Computed values

Within r2SCAN meta-GGA, the thallium rhodium fluoride TlRhF5 (space group C2/c) is found to have a net spin moment of 0.00 μB per atom. Within r2SCAN meta-GGA, Zr3CN2 (space group C2/c) is found to have a d_NN(Zr–C) of 2.29 angstrom and a d_NN(Zr–N) of 2.30 angstrom. Within r2SCAN meta-GGA, TaW3 intermetallic (space group Immm) is found to have a bulk elastic modulus of 290 GPa. EuYCuSeS2 (space group Cmcm) was studied in HSE06 hybrid DFT, where its calculated bandgap energy equals 1.50 eV. Sc3Au4Ge2Si2 (space group Immm) was studied in r2SCAN meta-GGA, where its d_NN(Au–Ge) equals 2.51 angstrom, its d_NN(Au–Si) equals 2.56 angstrom and its d_NN(Sc–Ge) equals 2.97 angstrom. Within r2SCAN meta-GGA, Y4AuZn3 (space group P4/mmm) is found to have a reflectivity (450 nm) of 45 %, a reflectivity (550 nm) of 47 %, a reflectivity (633 nm) of 50 % and a reflectivity (650 nm) of 51 %. Within r²SCAN+rVV10, Sr3Ni intermetallic (space group Cmcm) is found to have a DOS at E_F of 0.51 per eV per atom. Within HSE06 hybrid DFT, Ca2Ag2US6 (space group C2/m) is found to have a calculated minimum direct band gap of 1.60 eV, a bandgap calculated with spin–orbit coupling (SOC) of 1.46 eV and a calculated smallest same-k valence-to-conduction gap with SOC of 1.47 eV. Within r²SCAN + SOC, the cesium yttrium tin bromide CsYSnBr6 (space group P312) is found to have a valence-band spin splitting of 69 meV and a conduction-band spin splitting of 230 meV. Mn3C (space group Cmcm) was studied in r2SCAN meta-GGA, where its manganese 3d occupation number per atom equals 5.6, its Mn 3d-band center vs. E_F (occupied states) equals -2.86 eV, its carbon 2p occupation number per atom equals 3.6 and its C 2p-band center vs. E_F (occupied states) equals -5.00 eV. Within HSE06 hybrid DFT, Ca2Fe2Ni15 intermetallic (space group R-3m) is found to have a calculated bandgap energy of 0.00 eV. Within r2SCAN meta-GGA, ScCoIrIn intermetallic (space group F-43m) is found to have an elastic shear modulus of 67.1 GPa, a Young modulus of 174 GPa, a negative ratio of transverse to axial strain of 0.30, a density of 10.6 g cm⁻³, a bulk modulus of 145 GPa and a universal anisotropy of 0.76.